HSE06 on r²SCAN geometries predicts that magnesium-doped GaP (F-43m) with a dopant concentration of 7.7×10²⁰ atoms/cm³ (3.12% of the gallium replaced) (periodic array of neutral dopants, at the undoped r2SCAN lattice, no spin-orbit coupling) (remark: not checked against measurements) has a p/N<sub>A</sub> of 1 and a calculated E<sub>g</sub> (undoped host) of 2.262 eV.
r²SCAN on r²SCAN+rVV10 geometries predicts that γ-InSe (R3m) with 3.12 % of the Se atoms substituted by As, i.e. 5.3×10²⁰ As per cm³ (bulk layered crystal, periodic array of neutral dopants, site beside 3 In (in its layer's lower half, along z), at the undoped r2SCAN+rVV10 lattice, site symmetry 3m, no spin-orbit coupling) (remark: not checked against measurements; another form is close in energy, and other methods may prefer it) has a p/N<sub>A</sub> of 1.